DFT results

Si(100)-(2×1) slab with one OH at the same end of every dimer in a row and one H at the opposite end, surface Si atom (bonded to H and 3 Si; 1.5 Å below the surface's top heavy atom; one of 4 alike) by PBEsol ΔSCF on r2SCAN+rVV10 geometries => core-level Si 2p3/2 binding energy (from the vacuum level, calibrated to one measured line) 103.86 eV, core-level Si 2p3/2 binding-energy shift (relative to the substrate's own line) 0.15 eV
amorphous SiO2 with 4.1 F per nm², surface Si atom (bonded to F and 3 O; 1.6 Å below the surface's top heavy atom; one of 4 alike) by r2SCAN ΔSCF on r2SCAN+rVV10 geometries (remark: its lab check passed, but had no case like this; one small patch, and a learned potential made the glass; the surface is metastable, as it has a lower form) => core-level Si 2p3/2 binding energy (from the vacuum level, calibrated to one measured line) 109.78 eV, core-level Si 2p3/2 binding-energy shift (relative to the substrate's own line) 0.27 eV, initial-state part of the Si 2p3/2 shift (relative to the substrate's own line) 0.00 eV, final-state (screening) part of the Si 2p3/2 shift (relative to the substrate's own line) 0.27 eV